{"formula": "rhombohedral Sc₂InHf₂N₅", "sg": "R3̄m", "case": "-1% uniaxial deformation along [112̄0]", "xc": "DFT-PBE", "calculated direct gap Eg,dir [eV]": 0.894}
{"formula": "monoclinic Cd₃ZnS₂Se₂", "sg": "Pm", "xc": "HSE06@PBE", "calculated direct gap Eg,dir [eV]": 1.449}
{"formula": "tetragonal Ba₃ZrPb₂O₉", "sg": "P4/mmm", "xc": "DFT-r2SCAN", "remark": "doubtful: the gap is so narrow that the bands may be crossed or inverted", "calculated direct gap Eg,dir [eV]": 0.345}
{"formula": "orthorhombic CuInPCl", "sg": "I2₁2₁2₁", "case": "+2% isotropic strain within the (001) plane", "xc": "PBE+D3(BJ)", "calculated direct gap Eg,dir [eV]": 0.477}